Computed values

When electrons in AgRhSe2 in R-3m is calculated with r2SCAN with spin–orbit coupling (remark: The undoped crystal's own electrons and holes change the coefficient by 10 μV/K or more up to 10¹⁹ per cm³ at 600 K and up to 10²⁰ at 900 K, and the second set's often at heavier doping and lower temperature too. Those values hang on the gap, and on giving electrons and holes the same relaxation time. r2SCAN usually makes a gap too narrow. HSE06 gives these bands a gap of 0.70 eV), the peak thermoelectric power factor per relaxation time at 300 K is 13 ×10¹⁰ W/(m K² s), the peak thermoelectric power factor per relaxation time at 600 K is 36 ×10¹⁰ W/(m K² s) and the peak thermoelectric power factor per relaxation time at 900 K is 68 ×10¹⁰ W/(m K² s). We ran DFT (r2SCAN) on CaMg2Ga2N4 in Cm and found that its energy above the ground-state hull is 14 meV/atom, its cohesive energy is 4.20 eV/atom and its mass density is 4.20 g/cm^3.